Calculated properties

cubic perovskite CsF$_{3}$Hg (Pm-3m) by HSE06 → calculated band gap 2.43 eV
rhombohedral F$_{6}$MnPd (R-3) by r2SCAN → formation energy -2.22 eV/atom